First-principles data

Formula, System, Functional, Remark, Minimum principal component of the elastic dipole tensor for q = 0 (positive = expansive) [eV], Median of the three elastic dipole tensor eigenvalues for the defect with charge 0 (positive when the crystal tends to expand) [eV], "Elastic dipole tensor, max. principal value (q = 0, > 0 for expansion) [eV]"
cubic GaAs, "Te-Zn pair (Te(As)–Zn(Ga)), energetically preferred configuration in each charge state", r2SCAN, -, 4.6, 5.2, 5.2
wurtzite AlN, "Hf-Sc pair (Hf(Al)–Sc(Al)), energetically preferred configuration in each charge state", DD-r2SCAN, not checked against measurements, 19.9, 23.3, 26.4